Calculated properties

hydrogen interstitial defect in amorphous In-Ga-Zn oxide of metal composition In:Ga:Zn = 4:1:1, charge +1, as a hydroxyl whose O is bonded to In at 2.13 Å, In at 2.25 Å, In at 2.53 Å, with the next O 1.96 Å from H by r²SCAN (remark: a learned potential made the glass; this method's wavenumbers just missed their lab check) -> harmonic wavenumber of the O–H stretching mode 3517 cm^-1, O-H bond length 0.978 Å, Bader charge on H 0.59 e
H interstitial in low-density amorphous InGaZnO4 (5.53 g/cm³), charge -1, as a hydroxyl whose O is bonded to Zn at 1.97 Å, In at 2.19 Å, In at 2.43 Å, with the next O 1.74 Å from H by r²SCAN (remark: a learned potential made the glass; this method's wavenumbers just missed their lab check) -> harmonic wavenumber of the O–H stretching mode 3383 cm^-1, O-H bond length 0.981 Å, Bader charge on H 0.60 e